According to r2SCAN+rVV10, rhombohedral CsRb2Cu3As2 (R-3m) has an ab-plane effective electron mass of 0.40 m0 and an effective electron mass in the c direction of 0.43 m0.

According to r2SCAN meta-GGA, orthorhombic BaMgZnS3 (Cmcm) has an effective mass of electrons along the crystallographic a axis of 0.25 m0, an electron mass parallel to the b-axis of 0.70 m0 and an effective electron mass in the c direction of 1.1 m0.

At the r2SCAN meta-GGA level, tetragonal NaMnAs (P4/nmm) shows an ab-plane effective electron mass of 1.3 m0 and an effective electron mass in the c direction of 1.6 m0.

At the r2SCAN meta-GGA level, monoclinic Rb2EuP2O7 (C2/c) shows an electron effective mass m_e* at 20° from the (001) normal of 0.46 m0 and an electron mass transverse to that direction of 0.50 m0.